{"compound": "Y2Ga2AlInN6", "space_group": "P1", "system": "P1 order with 50% unlike pairs", "method": "r2SCAN+D3(BJ)-ATM", "total energy with respect to the P1 configuration with 71% unlike-atom pairs [meV atom⁻¹]": -4.463}